First-principles data

Formula & Case & Theory & Remark & Result \\
\hline
low-density amorphous InGaZnO₄ (5.53 g/cm³) & Ga atom (bonded to 4 O; 3.49 Å from the defect) at interstitial H (charge -1; as H on metal; nearest metals Zn at 1.7 Å, In at 1.9 Å, Zn at 3.0 Å, Ga at 3.3 Å and Ga at 3.5 Å) & r2SCAN & not checked against measurements; a learned potential made the glass; usually not the lowest form at this charge; without the cell's charged background, about 0.2 eV higher per unit of positive charge; with the core hole its sign may differ & Ga 1s binding energy shift in the initial-state approximation, relative to the Ga mean in the pristine film -0.42 eV; defect-induced initial-state shift in the Ga 1s binding energy of the same atom -0.08 eV \\
amorphous SiO₂ with a surface OH density of 4.1 nm⁻² & band of the O-H stretch of OH bonded to Si (one mode per cell) at the reacting site before the step O-H* + SiMe3(OEt) → O-SiMe3* + EtOH, cell area 1.5 nm² & r²SCAN+rVV10 & not checked against measurements; one small patch, and a learned potential made the glass & infrared intensity I_⊥ (per cell, field perpendicular to the surface plane) 5.0 km/mol \\